First-principles data

At the DFT-PBEsol level, hexagonal Ti₄InSnC₂ in P-6m2, hexagonal shows a volume of 14.6 Å³/atom.